[B2GP-PLYP-D3(BJ)//ωB97X-D3(BJ)] gaseous Fe(PF3)⁻, quartet, anion of: (trifluorophosphine)iron (remark: the doublet is spin-contaminated, so the true gap may differ much; spin-contaminated): electronic energy difference E(doublet) − E(quartet) = 0.67 eV
[ωB97M-V//ωB97X-D3(BJ)] gaseous Ru(OAc)2⁺, quartet, cation of: bis(acetato)ruthenium: electronic energy difference E(doublet) − E(quartet) = 0.25 eV
[r2SCAN-D4//ωB97X-D3(BJ)] gaseous MoCp2(OH)2⁻, quartet, rearranged, anion of: bis(cyclopentadienyl)dihydroxomolybdenum (remark: a ground state's spin is unsure): electronic energy difference E(doublet) − E(quartet) = 0.02 eV
[r2SCAN-D4//ωB97X-D3(BJ)] gaseous Mo(NtBu)H2⁻, quartet, anion of: (tert-butylimido)dihydridomolybdenum: electronic energy difference E(doublet) − E(quartet) = 0.31 eV
[B2GP-PLYP-D3(BJ)//ωB97X-D3(BJ)] gaseous Mo(iPrCp)2⁺, quartet, cation of: bis(isopropylcyclopentadienyl)molybdenum: electronic energy difference E(doublet) − E(quartet) = 0.05 eV
[B2GP-PLYP-D3(BJ)//ωB97X-D3(BJ)] gaseous Co(iPr-amd)⁻, quartet, anion of: (N,N'-diisopropylacetamidinato)cobalt (remark: the doublet is spin-contaminated, so the true gap may differ much; a ground state's spin is unsure): electronic energy difference E(doublet) − E(quartet) = -0.10 eV
[PBE0-D3(BJ)//ωB97X-D3(BJ)] gaseous ReMe3⁻, quartet, anion of: trimethylrhenium: electronic energy difference E(doublet) − E(quartet) = 0.29 eV
[ωB97M-V//ωB97X-D3(BJ)] gaseous TiCpBr⁻, quartet, anion of: bromo(cyclopentadienyl)titanium (remark: the doublet is spin-contaminated, so the true gap may differ much; a ground state's spin is unsure): electronic energy difference E(doublet) − E(quartet) = 0.14 eV